First-principles data

solid LaF3 [P-3c1], etch reaction LaF3(s) + 2 PEt3(g) → LaF3(PEt3)2(g); r2SCAN+rVV10; overall reaction energy, normalised to the number of atoms removed: 2.81 eV
sixfold-coordinated site on the α-AlF3 (01-12) surface, reaction Al* + 3 F* + 2 THF(g) → Al vacancy + AlF3(THF)2(g) at a top Al atom (originally bonded to 6 F), 1.92 nm^2 surface supercell; HSE06-D3(BJ)//r2SCAN+rVV10 (remark: not checked against measurements); overall reaction energy, normalised to the number of atoms removed: 2.95 eV
amorphous ZrF4 model, reaction Zr* + 4 F* + 4 Ga(NMe2)3(g) → Zr vacancy + Zr(NMe2)4(g) + 4 GaF(NMe2)2(g) at a top Zr atom (originally bonded to 6 F), 1.39 nm^2 surface supercell; RPBE//r2SCAN+rVV10 (remark: r2SCAN+rVV10 missed its lab check on which materials etch; one site of one small amorphous model); overall reaction energy, normalised to the number of atoms removed: 3.03 eV
bare β-Ga2O3(010), reaction Ga* + 3 iPrOH(g) → Ga vacancy holding 3 H + Ga(OiPr)3(g) at a top Ga atom (originally bonded to 3 O), 1.37 nm² cell; rev-vdW-DF2//r2SCAN+rVV10 (remark: r2SCAN+rVV10 missed its lab check on which materials etch; the surface is metastable, as it has a lower form); overall reaction energy, normalised to the number of atoms removed: -2.02 eV
solid HfF4 [C2/c], etch reaction HfF4(s) + en(g) → HfF4(en)(g) (en = ethylenediamine); HSE06-D3(BJ)//r2SCAN+rVV10 (remark: only r2SCAN+rVV10 has a lab check's verdict); overall reaction energy, normalised to the number of atoms removed: 0.51 eV
fluorinated bixbyite Y2O3(111), with 3.1 F per nm², reaction Y* + 3 F* + 2 SiI4(g) → Y vacancy + YFI2(g) + 2 SiFI3(g) at a top Y atom (originally bonded to 3 O and 3 F), 1.94 nm² cell; r2SCAN+rVV10 (remark: this method missed its lab check on which materials etch); overall reaction energy, normalised to the number of atoms removed: 7.70 eV
ZnF2(110), reaction Zn* + 2 F* + 2 Hacnac(g) → Zn vacancy + Zn(acnac)2(g) + 2 HF(g) (acnac = 4-iminopent-2-en-2-olate) at a top Zn atom (originally bonded to 5 F), 1.65 nm² cell; RPBE//r2SCAN+rVV10 (remark: r2SCAN+rVV10 missed its lab check on which materials etch); overall reaction energy, normalised to the number of atoms removed: 1.46 eV
fluorinated bixbyite In2O3(111), with 3.4 F per nm², reaction In* + 3 F* + 2 iPrOH(g) → In vacancy + InF(OiPr)2(g) + 2 HF(g) at a top In atom (originally bonded to 3 O and 3 F), 1.78 nm² cell; ωB97M-V//r2SCAN+rVV10 (remark: r2SCAN+rVV10 missed its lab check on which materials etch); overall reaction energy, normalised to the number of atoms removed: 7.14 eV
F-terminated m-HfO2(-111) (18.3 F nm⁻²), reaction Hf* + 4 F* + 3 HNMe2(g) → Hf vacancy + HfF(NMe2)3(g) + 3 HF(g) at a top Hf atom (originally bonded to 6 F; already out on the surface, 6.3 Å from its lattice site), reconstructed surface, 1.31 nm² cell; r2SCAN+rVV10 (remark: this method missed its lab check on which materials etch; the last uptake includes an O atom's return to its site; the surface has many rebuilt forms, and lower ones may exist; the surface is metastable, as it has a lower form); overall reaction energy, normalised to the number of atoms removed: 6.04 eV
solid CoCl2 [R-3m], etch reaction CoCl2(s) + H2O(g) → CoCl(OH)(g) + HCl(g); RPBE//r2SCAN+rVV10 (remark: only r2SCAN+rVV10 has a lab check's verdict); overall reaction energy, normalised to the number of atoms removed: 1.54 eV
HfF4(-111), reaction Hf* + 4 F* + 2 Al(CH3)3(g) → Hf vacancy + HfF2(CH3)2(g) + 2 AlF(CH3)2(g) at a top Hf atom (originally bonded to 6 F), 1.78 nm² cell; r2SCAN+rVV10 (remark: this method missed its lab check on which materials etch); overall reaction energy, normalised to the number of atoms removed: 3.32 eV
SnF4(001) surface, reaction Sn* + 4 F* + 2 Htfac(g) → Sn vacancy + SnF2(tfac)2(g) + 2 HF(g) (tfac = trifluoroacetylacetonate) at a top Sn atom (originally bonded to 6 F), 1.65 nm^2 surface supercell; r2SCAN+rVV10 (remark: this method missed its lab check on which materials etch); overall reaction energy, normalised to the number of atoms removed: 3.65 eV
BaF2(111), reaction Ba* + 2 F* + 2 HNMe2(g) → Ba vacancy + Ba(NMe2)2(g) + 2 HF(g) at a top Ba atom (originally bonded to 7 F), 1.48 nm² cell; HSE06-D3(BJ)//r2SCAN+rVV10 (remark: r2SCAN+rVV10 missed its lab check on which materials etch); overall reaction energy, normalised to the number of atoms removed: 9.15 eV
LaCl3(10-10) surface, reaction La* + 3 Cl* + C2H6(g) → La vacancy + LaCl2(C2H5)(g) + HCl(g) at a top La atom (originally bonded to 8 Cl), 1.96 nm^2 surface supercell; RPBE//r2SCAN+rVV10 (remark: r2SCAN+rVV10 missed its lab check on which materials etch); overall reaction energy, normalised to the number of atoms removed: 4.79 eV
CaO(100) at zero adsorbate coverage, reaction Ca* + 2 HCl(g) + pyridine(g) → Ca vacancy holding 2 H + CaCl2(py)(g) (py = pyridine) at a top Ca atom (originally bonded to 5 O), 1.37 nm^2 surface supercell; ωB97M-V//r2SCAN+rVV10 (remark: not checked against measurements); overall reaction energy, normalised to the number of atoms removed: -1.08 eV
solid GaF3 [R-3c], etch reaction GaF3(s) + 3 H2O(g) → Ga(OH)3(g) + 3 HF(g); HSE06-D3(BJ)//r2SCAN+rVV10 (remark: only r2SCAN+rVV10 has a lab check's verdict); overall reaction energy, normalised to the number of atoms removed: 3.14 eV
solid MnCl2 [R-3m], etch reaction MnCl2(s) + Hacnac(g) → MnCl(acnac)(g) + HCl(g) (acnac = 4-iminopent-2-en-2-olate); r2SCAN+rVV10; overall reaction energy, normalised to the number of atoms removed: 2.24 eV
YF3(010) with one added YF3 unit, reaction Y* + 3 F* + 3 HCl(g) → YCl3(g) + 3 HF(g) at the added Y atom (originally bonded to 6 F), 1.66 nm² cell; ωB97M-V//r2SCAN+rVV10 (remark: r2SCAN+rVV10 missed its lab check on which materials etch); overall reaction energy, normalised to the number of atoms removed: 3.53 eV
NiF2(110), reaction Ni* + 2 F* + 2 SiH4(g) → Ni vacancy + NiH2(g) + 2 SiH3F(g) at a top Ni atom (originally bonded to 5 F), 1.20 nm² cell; ωB97M-V//r2SCAN+rVV10 (remark: r2SCAN+rVV10 missed its lab check on which materials etch; another spin state is close in energy); overall reaction energy, normalised to the number of atoms removed: 5.15 eV
bulk PbF2 [Fm-3m], etch reaction PbF2(s) + 2 H2(g) → PbH2(g) + 2 HF(g); HSE06-D3(BJ)//r2SCAN+rVV10 (remark: only r2SCAN+rVV10 has a lab check's verdict); overall reaction energy, normalised to the number of atoms removed: 4.23 eV
solid SrF2 [Fm-3m], etch reaction SrF2(s) + 2 Hacnac(g) → Sr(acnac)2(g) + 2 HF(g) (acnac = 4-iminopent-2-en-2-olate); rev-vdW-DF2//r2SCAN+rVV10 (remark: only r2SCAN+rVV10 has a lab check's verdict); overall reaction energy, normalised to the number of atoms removed: 4.27 eV
solid MgF2 [P42/mnm], etch reaction MgF2(s) + 2 Htfac(g) → Mg(tfac)2(g) + 2 HF(g) (tfac = trifluoroacetylacetonate); r2SCAN+rVV10; overall reaction energy, normalised to the number of atoms removed: 2.68 eV
CaF2(111) surface, reaction Ca* + 2 F* + 2 SiBr4(g) → Ca vacancy + CaBr2(g) + 2 SiFBr3(g) at a top Ca atom (originally bonded to 7 F), 1.52 nm^2 surface supercell; ωB97M-V//r2SCAN+rVV10 (remark: r2SCAN+rVV10 missed its lab check on which materials etch); overall reaction energy, normalised to the number of atoms removed: 4.84 eV
LiF(100) surface, reaction Li* + F* + 2 N2H4(g) → Li vacancy + LiF(N2H4)2(g) at a top Li atom (originally bonded to 5 F), 1.18 nm^2 surface supercell; rev-vdW-DF2//r2SCAN+rVV10 (remark: not checked against measurements); overall reaction energy, normalised to the number of atoms removed: 1.94 eV
solid CoF2 [P42/mnm], etch reaction CoF2(s) + 2 Hacac(g) → Co(acac)2(g) + 2 HF(g); RPBE//r2SCAN+rVV10 (remark: only r2SCAN+rVV10 has a lab check's verdict; another spin state is close in energy); overall reaction energy, normalised to the number of atoms removed: 0.46 eV
crystalline Ni [Fm-3m], etch reaction Ni(s) + 2 HCl(g) + 2 PMe3(g) → NiCl2(PMe3)2(g) + H2(g); rev-vdW-DF2//r2SCAN+rVV10 (remark: only r2SCAN+rVV10 has a lab check's verdict; another spin state is close in energy); overall reaction energy, normalised to the number of atoms removed: -2.04 eV
NiO(100) at zero adsorbate coverage, reaction Ni* + 2 HCl(g) + 2 CO(g) → Ni vacancy holding 2 H + NiCl2(CO)2(g) at a top Ni atom (originally bonded to 5 O), 1.38 nm^2 surface supercell; rev-vdW-DF2//r2SCAN+rVV10 (remark: not checked against measurements); overall reaction energy, normalised to the number of atoms removed: -2.12 eV
bulk CuO [P21/c], etch reaction CuO(s) + 2 HCl(g) + NH3(g) → CuCl2(NH3)(g) + H2O(g); HSE06-D3(BJ)//r2SCAN+rVV10 (remark: only r2SCAN+rVV10 has a lab check's verdict; r2SCAN+rVV10 distorts this crystal's cell); overall reaction energy, normalised to the number of atoms removed: -0.84 eV
solid CuCl [F-43m], etch reaction CuCl(s) + 2 CO(g) → CuCl(CO)2(g); RPBE//r2SCAN+rVV10 (remark: only r2SCAN+rVV10 has a lab check's verdict); overall reaction energy, normalised to the number of atoms removed: -0.82 eV
fivefold site of ScF3(100), reaction Sc* + 3 F* + Htfac(g) → Sc vacancy + ScF2(tfac)(g) + HF(g) (tfac = trifluoroacetylacetonate) at a top Sc atom (originally bonded to 5 F), 1.62 nm^2 surface supercell; HSE06-D3(BJ)//r2SCAN+rVV10 (remark: r2SCAN+rVV10 missed its lab check on which materials etch; includes a rearrangement of the surface; the vacancy's form may be peculiar to r2SCAN+rVV10); overall reaction energy, normalised to the number of atoms removed: 4.98 eV
CuBr(110) surface, reaction Cu* + Br* + TMEDA(g) → Cu vacancy + CuBr(TMEDA)(g) (TMEDA = tetramethylethylenediamine) at a top Cu atom (originally bonded to 3 Br), 1.78 nm^2 surface supercell; HSE06-D3(BJ)//r2SCAN+rVV10 (remark: not checked against measurements; the whole slab distorted, so it may not be the real surface); overall reaction energy, normalised to the number of atoms removed: 1.09 eV
bare Cu2O(111), reaction Cu* + HCl(g) + pyridine(g) → Cu vacancy holding 1 H + CuCl(py)(g) (py = pyridine) at a top Cu atom (originally bonded to 1 O), 1.24 nm² cell; RPBE//r2SCAN+rVV10 (remark: not checked against measurements; its electronic state is in doubt); overall reaction energy, normalised to the number of atoms removed: -1.03 eV